DFT results

Compound & Case & Functional & Remark & Result \\
\hline
a-In–Ga–Zn–O with cation ratio In:Ga:Zn = 10:1:1 & O atom (bonded to 4 In; 3.80 Å from the defect) at interstitial H (charge +1; as a hydroxyl; nearest metals Zn at 2.2 Å, In at 2.5 Å, In at 2.6 Å, In at 2.7 Å and In at 2.9 Å) & LAK on r2SCAN geometries & such values missed their lab check; a learned potential made the glass & NQCC C_Q for ¹⁷O 1.87 MHz \\
Ga$_{2}$O$_{3}$ in the amorphous state & O atom (bonded to 4 Ga; 2.39 Å from the defect) at an O vacancy holding one H (charge +1; as H on metal; the missing O was bonded to 3 Ga; nearest metals Ga at 1.7 Å, Ga at 2.0 Å, Ga at 2.0 Å, Ga at 2.9 Å and Ga at 3.1 Å) & HSE06 on r2SCAN geometries & such values missed their lab check; a learned potential made the glass & NQCC C_Q for ¹⁷O 4.09 MHz \\
amorphous InGaZnO4 of low density (5.24 g/cm³) & O atom (bonded to 3 In; 3.63 Å from the defect) at interstitial H (charge -1; as a hydroxyl; nearest metals In at 2.4 Å, In at 2.5 Å, Zn at 2.6 Å, Zn at 2.8 Å and Ga at 3.1 Å) & LAK on r2SCAN geometries & such values missed their lab check; a learned potential made the glass; metals trap two of the electrons, and in HSE06 such forms are almost never as stable as charge +1; includes a lasting rearrangement of the glass & NQCC C_Q for ¹⁷O 4.25 MHz \\
amorphous Ga-Zn-O with Ga:Zn = 5:1 & O atom (bonded to 3 Ga; 3.42 Å from the defect) at an O vacancy holding two H (charge +2; as one H on metal and a hydroxyl; the missing O was bonded to 2 Ga and 2 Zn; nearest metals Ga at 1.8 Å, Zn at 2.2 Å, Ga at 2.3 Å, Zn at 2.5 Å and Ga at 3.2 Å) & HSE06 on r2SCAN geometries & such values missed their lab check; a learned potential made the glass & NQCC C_Q for ¹⁷O 6.25 MHz \\
amorphous In-Zn-O with In:Zn = 1:1 & O atom (bonded to 4 In at 2.08 to 2.28 Å), no defects, quench #3 & r2SCAN meta-GGA & such values missed their lab check; a learned potential made the glass & NQCC C_Q for ¹⁷O 2.34 MHz; quadrupolar asymmetry parameter η$_{Q}$ 0.62 \\
a-In–Ga–Zn–O with cation ratio In:Ga:Zn = 2:2:1 & O atom (bonded to 3 In and 1 Zn at 1.96 to 2.19 Å), no defects, quench #3 & LAK on r2SCAN geometries & such values missed their lab check; a learned potential made the glass & NQCC C_Q for ¹⁷O 2.43 MHz \\
a-In–Ga–Zn–O with cation ratio In:Ga:Zn = 1:3:6 & O atom (neighbours Ga at 1.88 Å (which has 4 O), Zn at 2.03 Å (3 O), Zn at 2.06 Å (4 O), Zn at 2.34 Å (5 O); 2.49 Å from the defect) at an O vacancy holding one H (charge +1; as H on metal; the missing O was bonded to 1 Ga and 3 Zn; nearest metals Zn at 1.7 Å, Zn at 1.9 Å, Zn at 2.2 Å, Ga at 2.9 Å and Zn at 2.9 Å) & r2SCAN meta-GGA & such values missed their lab check; a learned potential made the glass & NQCC C_Q for ¹⁷O -4.37 MHz; quadrupolar asymmetry parameter η$_{Q}$ 0.71 \\
a-In–Ga–Zn–O with cation ratio In:Ga:Zn = 2:1:1 & O atom (bonded to 2 In, 1 Ga and 1 Zn; 3.35 Å from the defect) at an O vacancy holding one H (charge +1; as H on metal; the missing O was bonded to 1 In, 1 Ga and 1 Zn; nearest metals Zn at 1.7 Å, In at 2.1 Å, Ga at 2.5 Å, Ga at 3.0 Å and Zn at 3.6 Å) & r2SCAN meta-GGA & such values missed their lab check; a learned potential made the glass; includes a lasting rearrangement of the glass & NQCC C_Q for ¹⁷O -2.64 MHz; quadrupolar asymmetry parameter η$_{Q}$ 0.39 \\
a-In–Ga–Zn–O with cation ratio In:Ga:Zn = 4:2:3 & O atom (neighbours Zn at 1.94 Å (which has 5 O), In at 2.08 Å (6 O), In at 2.13 Å (4 O); 2.72 Å from the defect) at an O vacancy holding one H (charge -1; as H on metal; the missing O was bonded to 2 In and 2 Zn; nearest metals In at 2.1 Å, Zn at 2.2 Å, Zn at 2.3 Å, In at 2.4 Å and In at 2.8 Å) & r2SCAN meta-GGA & such values missed their lab check; a learned potential made the glass; it may ionize in a larger cell; metals trap two of the electrons, and in HSE06 such forms are almost never as stable as charge +1 & NQCC C_Q for ¹⁷O 4.36 MHz; quadrupolar asymmetry parameter η$_{Q}$ 0.69 \\
amorphous In-Ga-O with In:Ga = 1:1 & O atom (bonded to 4 In; 3.40 Å from the defect) at interstitial H (charge +1; as a hydroxyl; nearest metals Ga at 2.4 Å, In at 2.7 Å, Ga at 3.0 Å, Ga at 3.0 Å and In at 3.1 Å) & HSE06 on r2SCAN geometries & such values missed their lab check; a learned potential made the glass & NQCC C_Q for ¹⁷O 2.47 MHz \\
a-In–Ga–Zn–O with cation ratio In:Ga:Zn = 1:3:2 & O atom (bonded to 2 In and 1 Ga; 3.45 Å from the defect) at an O vacancy holding two H (charge +2; as one H on metal and a hydroxyl; the missing O was bonded to 2 In, 1 Ga and 1 Zn; nearest metals Ga at 1.7 Å, In at 2.2 Å, Zn at 2.6 Å, In at 2.7 Å and Ga at 3.7 Å) & r2SCAN meta-GGA & such values missed their lab check; a learned potential made the glass & NQCC C_Q for ¹⁷O 4.71 MHz; quadrupolar asymmetry parameter η$_{Q}$ 0.23 \\
a-In–Ga–Zn–O with cation ratio In:Ga:Zn = 3:1:2 & O atom (bonded to 2 Ga and 1 Zn; 2.70 Å from the defect) at an O vacancy (charge 0; the missing O was bonded to 1 In, 1 Ga and 2 Zn; nearest metals Ga at 1.7 Å, In at 1.9 Å, Zn at 2.4 Å, Zn at 2.9 Å and Zn at 2.9 Å) & r2SCAN meta-GGA & such values missed their lab check; a learned potential made the glass; includes a lasting rearrangement of the glass & NQCC C_Q for ¹⁷O 4.38 MHz; quadrupolar asymmetry parameter η$_{Q}$ 0.24 \\
amorphous In-Ga-O with In:Ga = 3:1 & O atom (bonded to 2 In and 1 Ga; 3.90 Å from the defect) at an O vacancy holding two H (charge +2; as one H on metal and a hydroxyl; the missing O was bonded to 1 In and 2 Ga; nearest metals In at 1.8 Å, Ga at 1.8 Å, Ga at 2.7 Å, Ga at 2.9 Å and Ga at 3.5 Å) & HSE06 on r2SCAN geometries & such values missed their lab check; a learned potential made the glass & NQCC C_Q for ¹⁷O 4.25 MHz \\
a-In–Ga–Zn–O with cation ratio In:Ga:Zn = 4:1:1 & O atom (bonded to 2 In, 1 Ga and 1 Zn; 2.94 Å from the defect) at an O vacancy (charge 0; the missing O was bonded to 2 In, 1 Ga and 1 Zn; nearest metals Ga at 1.3 Å, In at 2.0 Å, In at 2.4 Å, Zn at 2.5 Å and In at 3.5 Å) & LAK on r2SCAN geometries & such values missed their lab check; a learned potential made the glass & NQCC C_Q for ¹⁷O 1.48 MHz \\
a-In–Ga–Zn–O with cation ratio In:Ga:Zn = 5:1:6 & O atom (bonded to 2 In and 1 Ga; 3.18 Å from the defect) at an O vacancy holding one H (charge -1; as H on metal; the missing O was bonded to 1 In, 1 Ga and 1 Zn; nearest metals In at 1.7 Å, In at 2.0 Å, In at 2.3 Å, Zn at 2.3 Å and Zn at 3.7 Å) & LAK on r2SCAN geometries & such values missed their lab check; a learned potential made the glass; the structure isn't a minimum in HSE06; metals trap two of the electrons, and in HSE06 such forms are almost never as stable as charge +1 & NQCC C_Q for ¹⁷O 3.46 MHz \\
a-In–Ga–Zn–O with cation ratio In:Ga:Zn = 5:1:3 & O atom (bonded to 3 In and 1 Zn at 2.00 to 2.19 Å), no defects, quench #1 & LAK on r2SCAN geometries & such values missed their lab check; a learned potential made the glass & NQCC C_Q for ¹⁷O -0.79 MHz \\